Mn3ZnSSe3 [Pm] was studied in AM05, where its net magnetic moment equals 1.9 μB per atom.
Nb3Fe3Ga2C2 [P-4m2, No. 115] was studied in MACE-MPA-0 (machine-learned potential), where its elastic constant C44 equals 55.72 GPa.
zinc-blende silicon carbide was studied in r²SCAN, where its energy relative to the P63mc structure equals 0.13 meV/atom.
Within PBE, TaNb2Bi3 [Cm, No. 8] is found to have a mean distance from the Bi site to its 6 nearest neighbours of 2.894 Å.